amorphous InGaZnO4, O atom (bonded to 1 In, 1 Ga and 1 Zn; 2.71 Å from the defect) at an O vacancy holding two H (charge 0; as two H on metals; the missing O was bonded to 1 In, 1 Ga and 1 Zn; nearest metals Ga at 1.9 Å, Zn at 2.3 Å, In at 2.5 Å, Ga at 2.8 Å and Ga at 3.1 Å)
functional: LAK on r2SCAN geometries
remark: such values missed their lab check; a learned potential made the glass; includes a lasting rearrangement of the glass
¹⁷O NMR quadrupolar coupling parameter C_Q: 5.62 MHz